Calculated properties

NdNi2B2C (space group #139), neutral Nd vacancy defect (VNd), 30-atom cell by DFT-r2SCAN (remark: doubtful: the cells may be in different spin or electronic states, so their differences needn't come from the stated change) => electronic density of states near the Fermi level (within about 0.4 eV) 0.443 states/eV per atom, electron spin polarization in an energy window around EF 36.20 %
MgHg3ZnTe5 (space group R3m) by MACE-MPA-0+D3(BJ) (machine-learned potential) => formation energy from the elements -0.28 eV per atom
TiTa5NiPt (space group #25) by AM05 => electronic density of states near the Fermi level (within about 0.4 eV) 0.763 states/eV per atom, excess enthalpy over a mechanical mixture of P-4m2 TiTa5Pt2 and P-4m2 TiTa5Ni2 2.122 meV per atom
Ta10W (space group #12), (100)-oriented surface, 11.7 Å film by DFT-r2SCAN => computed energy gap 0.00 eV